DFT results

compound & space group & system & functional & remark & result \\
\hline
Zn$_{2}$Pb$_{2}$As$_{3}$P & R3m & - & PET-MAD-S 1.6 (machine-learned potential) & - & single-crystal elastic constant C44 24.19 GPa \\
In2AgF3 & P-3m1 & - & DFT-PBEsol & - & calculated VBM–CBM gap 0.3 eV \\
B-tantalum pentoxide & - & at 2 GPa & DFT-r2SCAN & - & effective mass of electrons 1.77 m_e \\
TaVSe$_{5}$ & Pm & - & DFT-PBEsol & - & mean distance between the Se site and its first-shell neighbors 2.575 angstrom \\
Pb2AlTaO6 & Fm-3m & - & AM05 & - & lowest optical-branch frequency at the BZ center (negative for an imaginary mode) 71.63 cm^-1 \\
CaRuO2S & P4/mmm & on the lattice of SrRuO2S & DFT-PBEsol & - & calculated VBM–CBM gap 0.0 eV \\
TaNbP$_{2}$ & Pmm2 & - & DFT-PBEsol & - & mean atomic volume 15 Å3/atom \\
IrNi$_{3}$Ge$_{2}$Si$_{2}$ & Pm & +3% biaxial strain in the (100) plane & DFT-PBEsol & - & lattice constant a 5.126 angstrom; unit-cell parameter b 3.514 angstrom; lattice parameter c 6.020 angstrom; ρ 8.724 g cm⁻³; average nearest-neighbor distance 2.346 angstrom; shortest Ge–neighbor distance in the first coordination shell 2.369 angstrom \\
LaPb$_{2}$NbO$_{6}$ & P4/mmm & - & DFT-HSE06 & - & calculated minimum direct energy gap 0.632 eV \\
cuprous aluminum tetrachloride (CuAlCl$_{4}$) & P2/m & +1.2% uniaxial strain along [100] & DFT-r2SCAN & doubtful & hole effective mass (harmonic mean over directions) 5.032 m_e \\
In$_{2}$AlGaO$_{6}$ & R3 & +1% biaxial strain in the (0001) plane & GLLB-SC & - & calculated VBM–CBM gap 4.2 eV \\
MnFeAl$_{2}$ & P4/mmm & - & PET-OMat-S (machine-learned potential) & - & mean atomic volume 12 Å3/atom \\
lithium indium oxide (LiInO$_{2}$) & P4/mmm & at 10 GPa & vdW-DF2 & - & average DOS within approximately ±0.2 eV of the Fermi level 0.127 states/eV per atom \\
KMgAs & P4/nmm & - & DFT-PBE & - & lowest optical-branch frequency at the BZ center (negative for an imaginary mode) 98.50 cm^-1 \\
CdCl2-type CoCl2 & R-3m & -1.6% uniaxial strain along [11-20] & r2SCAN+rVV10 & - & magnetic moment 1.0 μB per atom \\
Pb$_{4}$Sn$_{2}$Sb$_{2}$O$_{13}$ & Imm2 & - & optB88-vdW & - & hole effective mass (harmonic mean over directions) 3.468 m_e \\